{"formula": "tetragonal Ta-Ir-In compound TaIr₂In", "sg": "P4/mmm, No. 123", "xc": "PBEsol+SOC", "theoretical energy band gap [eV]": 0.00}
{"formula": "tetragonal YAlO₂S", "sg": "P4mm, No. 99", "case": "-3.6% biaxial strain in the (001) plane, other dimensions held", "xc": "DFT-HSE06", "theoretical energy band gap [eV]": 4.85}
{"formula": "hexagonal zirconium nickel gallium nitride (Zr₄NiGaN₂)", "sg": "P6̄m2, No. 187", "case": "-0.75% biaxial strain in the (0001) plane", "xc": "DFT-PBEsol", "average volume per atom [Å^3/atom]": 15.0}
{"formula": "Ba4SbTe2Cl", "sg": "I4/mmm", "xc": "r2SCAN+rVV10", "remark": "doubtful: it includes the strain energy of another functional's geometry", "formation energy per atom [eV atom⁻¹]": -2.01}
{"formula": "monoclinic CdHg₃Sn₂Si₂P₈", "sg": "C2, No. 5", "xc": "vdW-DF-cx", "theoretical energy band gap [eV]": 0.00}
{"formula": "cubic rubidium chromium hydride (Rb₃CrH₆)", "sg": "Fm3̄m, No. 225", "xc": "DFT-HSE06", "remark": "without LO-TO splitting", "highest-frequency Γ mode without LO–TO splitting [cm-1]": 1579}
{"formula": "cubic sodium mercury lead antimonide (NaHgPbSb)", "sg": "F4̄3m, No. 216", "xc": "DFT-PBEsol", "formation energy per atom [eV atom⁻¹]": -0.18}
{"formula": "rhombohedral cesium cadmium indium chloride (Cs₄CdIn₂Cl₁₂)", "sg": "R3̄m, No. 166", "xc": "WC", "theoretical smallest valence-to-conduction band gap at the same k-point [eV]": 1.734}
{"formula": "cubic Cs₆TaNbPo₈", "sg": "P4̄3m, No. 215", "xc": "SCAN", "electron effective mass [m_e]": 0.86}
{"formula": "InGaPAs", "sg": "Cm", "case": "+3% uniaxial strain along [001]", "xc": "DFT-r2SCAN", "unit-cell edge length a [Å]": 13.52, "cell parameter along the b axis [Å]": 4.054, "c [Å]": 7.292, "ρ [g/cm3]": 4.899, "nearest-neighbor distance averaged over all atoms [Å]": 2.453, "minimum distance from In to its nearest neighbors [Å]": 2.529}
{"formula": "Pb4Mg2Se5Te", "sg": "P-3m1", "xc": "DFT-HSE06", "second-order elastic constant C13 [GPa]": 38.14, "second-order elastic constant C33 [GPa]": 86.61, "second-order elastic constant C44 [GPa]": 38.50, "polycrystalline Poisson's ratio ν (Hill average)": 0.268, "speed of sound (longitudinal, polycrystalline) [km s⁻¹]": 3.594, "transverse acoustic velocity v_T in polycrystalline form [km s⁻¹]": 2.022}
{"formula": "HfSSe", "sg": "C2/m", "case": "at 1.5 GPa", "xc": "vdW-DF2", "electron effective mass [m_e]": 0.53}
{"formula": "hexagonal YSH", "sg": "P6̄m2, No. 187", "xc": "DFT (LDA)", "formation energy per atom [eV atom⁻¹]": -1.81}
{"formula": "orthorhombic hafnium vanadium molybdenum germanide (HfV₃Mo₂Ge₄)", "sg": "Amm2, No. 38", "xc": "PET-OMat-S (machine-learned potential)", "average volume per atom [Å^3/atom]": 15.4}
{"formula": "PbRuO3", "sg": "P21/m", "case": "at 8 GPa", "xc": "HSE06+D3", "unit-cell edge length a [Å]": 6.292, "cell parameter along the b axis [Å]": 3.120, "c [Å]": 6.427, "ρ [g/cm3]": 9.720, "nearest-neighbor distance averaged over all atoms [Å]": 2.014, "minimum distance from Pb to its nearest neighbors [Å]": 2.301}
{"formula": "tetragonal cadmium zinc selenide (Cd₄ZnSe₅)", "sg": "I4̄, No. 82", "case": "-3.6% biaxial strain in the (001) plane", "xc": "DFT-HSE06", "theoretical smallest valence-to-conduction band gap at the same k-point [eV]": 1.566, "hole conductivity effective mass (directional harmonic mean) [m_e]": 0.264, "ΔE vs. the undeformed cell [meV/atom]": 13.08, "average in-plane stress (σ_xx + σ_yy)/2 (tensile > 0) [GPa]": -2.059}
{"formula": "CdNb2O6", "sg": "C2/m", "case": "-1.2% biaxial strain in the (001) plane", "xc": "DFT-HSE06", "theoretical smallest valence-to-conduction band gap at the same k-point [eV]": 4.842, "median energy of optical transitions [eV]": 8.985}
{"formula": "KMoOsO6", "sg": "P312", "case": "on the lattice of KCrOsO6", "xc": "LDA+U", "highest spin moment of any atom [μB]": 1.223}
{"formula": "CsHgN3O6", "sg": "R3", "case": "-3% biaxial strain in the (0001) plane", "xc": "DFT-PBEsol", "average volume per atom [Å^3/atom]": 15.1}
{"formula": "cubic cesium hydride (CsH)", "sg": "Pm3̄m, No. 221", "case": "+3% biaxial strain in the (111) plane", "xc": "DFT-PBEsol", "hole conductivity effective mass (directional harmonic mean) [m_e]": 0.402, "ΔE vs. the undeformed cell [meV/atom]": 3.316, "average in-plane stress (σ_xx + σ_yy)/2 (tensile > 0) [GPa]": 0.711}
{"formula": "orthorhombic Pd-Sn compound PdSn₃", "sg": "Pmmn, No. 59", "case": "+1% biaxial strain in the (001) plane, other dimensions held", "xc": "DFT-PBEsol", "theoretical energy band gap [eV]": 0.00}
{"formula": "trigonal niobium molybdenum chromium nitride (NbMo₂CrN₄)", "sg": "P3m1, No. 156", "xc": "PBEsol+DMFT", "largest long-lived d-shell local moment in the paramagnetic state [μB]": 1.760, "maximum equal-time d-shell moment [μB]": 2.417}
{"formula": "triclinic hafnium titanium zirconium oxide (HfTiZr₂O₂)", "sg": "P1, No. 1", "xc": "DFT-HSE06", "remark": "doubtful: it includes the strain energy of another functional's geometry", "total energy with respect to the Pm configuration with 46% unlike-atom pairs [meV/atom]": -1.581}
{"formula": "tetragonal Ti-Nb-Cu-Al compound Ti₂NbCu₆Al₃", "sg": "P4/mmm, No. 123", "case": "-1.5% biaxial strain in the (001) plane", "xc": "PBEsol+DMFT", "largest long-lived d-shell local moment in the paramagnetic state [μB]": 0.414, "maximum equal-time d-shell moment [μB]": 1.756, "quasiparticle mass enhancement 1/Z": 1.300}
{"formula": "hexagonal tin selenide (Sn₂Se)", "sg": "P6₃/mmc, No. 194", "xc": "optPBE-vdW", "formation energy per atom [eV atom⁻¹]": -0.12}
{"formula": "SnC2N2Se2", "sg": "P-1", "case": "at 3 GPa", "xc": "r2SCAN+rVV10", "remark": "doubtful", "electron effective mass [m_e]": 1.38}
{"formula": "rhombohedral Sc-Rh-In compound ScRh₄In₃", "sg": "R3̄m, No. 166", "xc": "HISS", "theoretical energy band gap [eV]": 0.00}
{"formula": "hexagonal Ga₄SiC₄", "sg": "P6₃mc, No. 186", "case": "+1.5% biaxial strain in the (0001) plane", "xc": "PBE0", "theoretical energy band gap [eV]": 2.39}
{"formula": "tetragonal Y-Ga compound YGa₂", "sg": "I4₁/amd, No. 141", "xc": "DFT-r2SCAN", "mean density of states in a window of roughly ±0.2 eV centred on E_F [states/eV per atom]": 0.426, "modulus of rigidity (Hill average) [GPa]": 56.82, "VRH Young's modulus [GPa]": 139.0, "second-order elastic constant C11 [GPa]": 138.3, "second-order elastic constant C12 [GPa]": 57.12, "second-order elastic constant C13 [GPa]": 42.49}
{"formula": "hexagonal Cr-Ir compound CrIr₃", "sg": "P6₃/mmc, No. 194", "case": "+2.25% uniaxial strain along [0001]", "xc": "MVS", "total magnetic moment per atom [μB/atom]": 0.31}
{"formula": "trigonal NbSn₄S₆Se₄", "sg": "P3m1, No. 156", "xc": "rVV10", "average volume per atom [Å^3/atom]": 24.2}
{"formula": "monoclinic Co-Pt compound CoPt₅", "sg": "C2/m, No. 12", "xc": "EAM (force field)", "softest optical mode frequency at q = 0 (negative if unstable) [cm-1]": 74.31}